Calculated properties

HfTaB4 (space group P6/mmm)
functional: RPA@r2SCAN
energy of formation: -0.85 eV/atom

Nb8Cu3Ag intermetallic (space group I4mm, no. 107)
functional: GGA-PBEsol
density of states within about 0.4 eV of the Fermi level: 0.787 states/eV per atom
shear modulus (Hill average): 34.06 GPa
Young's modulus (Hill average): 96.06 GPa
highest zone-centre vibration of the computed cell: 249.8 cm⁻¹
energy of mixing from Nb2Cu and Nb2Ag in the P4/nmm structure: 12.78 meV/atom
Poisson's ratio (Hill average): 0.410